First-principles data

Q: What does r2SCAN molecular dynamics give for the recoil ejection of O from the surface of (001) surface of aminated monoclinic HfO₂ with bridge-bonded NH₂ (3.8 nm⁻²) and bridge-bonded OH (3.8 nm⁻²) (kick along the outward normal to the O atom, which has 3 O-Hf bonds to the surface and lies 2.63 Å below the highest atom, 1.06 nm² cell at 0 K, one trajectory after a recoil of 12.42 eV)?
A: The magnetic moment within the O's atomic spheres (at 4.45 fs) is 0.00 μB, the magnetic moment within the O's atomic spheres (at 9.15 fs) is 0.00 μB, the magnetic moment within the O's atomic spheres (at 13.42 fs) is 0.00 μB, the magnetic moment within the O's atomic spheres (at 19.33 fs) is 0.33 μB, the magnetic moment within the O's atomic spheres (at 26.44 fs) is 0.86 μB and the magnetic moment within the O's atomic spheres (at 33.15 fs) is 0.88 μB.